DFT results

When CaPt4Ge2 (space group P42/mnm) is calculated with HSE06, the calculated band gap is 0.00 eV.
When an As substitutional on N (AsN) (site 3 of 7) in Y2Sc3In2N7 (space group R3m) (1 of 21 replaced) is calculated with r2SCAN, the lattice constant a is 3.351 Å, the lattice constant c is 56.44 Å, the mean distance from the doped site to its 6 nearest neighbours is 2.579 Å and the change in volume per atom is 3.323 %.